Calculated properties

r²SCAN predicts that an O atom (bonded to 2 In, 1 Ga and 1 Zn; 1.67 Å from the defect) at interstitial H (charge +1; as a hydroxyl; nearest metals Ga at 2.5 Å, Ga at 2.6 Å, Ga at 2.7 Å, In at 2.8 Å and Zn at 2.8 Å) in melt-quenched amorphous InGaZnO<sub>4</sub> (quench rate 270 K/ps) (remark: such values missed their lab check; a learned potential made the glass) has a ¹⁷O NMR quadrupolar coupling parameter C_Q of -4.04 MHz and a quadrupolar asymmetry of 0.28.